Ta in Im-3m, K impurity | PBEsol on r2SCAN geometries (remark: the same calculation in r2SCAN missed its lab check on differences between solutes; may not be converged with the cell's size; this route is in doubt) | Q_vac (equilibrium, from the most stable site): 3.04 eV